DFT results

## baddeleyite (zirconium(IV) oxide), point defect Ba_Zr, charge -1, spin 1/2, about C1 symmetry, nucleus: Zr with 7 O at 1.99 to 2.36 Å, 2.29 Å from the atom with the most spin
DD-PBE0 on HSE06 geometries results
remark: this charge is never the stable one
quadrupole coupling eQVzz/h of ⁹¹Zr: -45.1 MHz
net spin on the atom (in its Voronoi cell): -0.013 electrons

## ordered Hf0.5Zr0.5O2 in Pc, point defect Sr_Hf, polar orthorhombic phase, Hf and Zr in alternate (001) planes, charge -1, spin 1/2, about C1 symmetry, nucleus: Zr with 7 O at 2.03 to 2.29 Å, 4.01 Å from the atom with the most spin
r²SCAN on HSE06 geometries results
remark: this charge is never the stable one
quadrupole coupling eQVzz/h of ⁹¹Zr: 23.2 MHz
net spin on the atom (in its Voronoi cell): 0.009 electrons